* BAl3P3As (P3m1): PBEsol+SOC electron band mass 0.20 mₑ
* GaAlB3N5 (R3m): TASK electron band mass 0.43 mₑ
* Ba2MgV2O8 (R-3m): AK13 electron band mass 2.83 mₑ
* H6S2IBr (R3m): LAK (remark: doubtful) electron band mass 0.68 mₑ
* AgGa3As2Se2 (P-4m2): v2-sregTM electron band mass 0.05 mₑ
* Cs2K2ZnP2 (R-3m): GGA-PBEsol electron band mass 0.28 mₑ
* Rb2MgC2O6 (R-3m): GGA-PBEsol electron band mass 1.22 mₑ
* NaLuRuH6 (F-43m): PBEsol+SOC electron band mass 0.63 mₑ
* ScYTl2Te3S (Pm): GGA-PBEsol (remark: doubtful) electron band mass 0.93 mₑ
* ordered Sn0.5Ge0.5S0.75Te0.25 (Pm): r2SCAN+rVV10 (remark: doubtful: two programs disagree under rVV10) electron band mass 0.44 mₑ
* Rh2Cl2I3Br (P1): rVV10 electron band mass 0.97 mₑ
* CaMg5P4 (P-3m1): GGA-PBEsol electron band mass 0.41 mₑ